DFT results

Calculations on the initial uptake of bis(tert-butylimido)bis(dimethylamido)molybdenum after the inhibitor 3-hexyne (100 Pa; a full layer wherever it stays) on clean TiN(100) vs. a-SiO2 with 4.1 OH/nm² (precursor at 10 Pa) with transition-state theory on rev-vdW-DF2//r2SCAN+rVV10 (no better than guessing on published processes) (remark: this method missed its lab check on sticking probabilities; first steps on ideal surfaces, not a film's selectivity; one patch of a glass that a learned potential made; the slab has a lower form; this approach missed its lab check on selectivity; uptake on SiO2 may be too high; uptake on TiN(100) is rough) yield a log₁₀ of the uptake selectivity ratio, TiN(100) over SiO2, at 150 °C of 0.0 and a log₁₀ of the uptake selectivity ratio, TiN(100) over SiO2, at 250 °C of 0.0.